First-principles data

We ran SevenNet-l3i5 (machine-learned potential) on Cd5MgS3Se3 (P3m1, #156) and found that its volume per atom is 27.5 Å³/atom.
When SrB2S4 (I4/m) is calculated with DFT-PBEsol, the me* is 0.44 m_e.
We ran PET-MAD-S 1.6 (machine-learned potential) on MoPb3S6Se2 (C2/m) and found that its volume per atom is 26.9 Å³/atom.
We ran DFT-r2SCAN on MgLi2TiS4 (I-42m, #121) and found that its C33 is 49.71 GPa, its C44 is 18.34 GPa, its ν (Hill average) is 0.336, its polycrystalline longitudinal sound velocity is 5.502 km/s, its isotropic aggregate VS is 2.737 km/s and its Debye temperature derived from elastic moduli is 329.2 K.